First-principles data

With r²SCAN, we obtain for silicon-site aluminum (AlSi) (next to 4 Si) in Si4Ge3Sn (P3m1) (x_Al = 6.25%) a density of states N(E) averaged over approximately EF ± 0.4 eV of 0.084 states/eV per atom.
With PBEsol, we obtain for Li substituting for Mg in η-MgZn2 (P63/mmc) (8.33% Li) a density of states N(E) averaged over approximately EF ± 0.4 eV of 0.250 states/eV per atom.
Calculations on La substituting for Ba (10-fold site) in Ba7Ga4As9 (Pmmn) (1 in 14) with PBEsol yield a density of states N(E) averaged over approximately EF ± 0.4 eV of 0.084 states/eV per atom.
Calculations on Ta2NbVSe16 (I422) with AM05 yield a density of states N(E) averaged over approximately EF ± 0.4 eV of 0.269 states/eV per atom, a spin polarization near EF of 10.45 % and a highest spin magnetic moment among all atomic sites of 0.477 μB.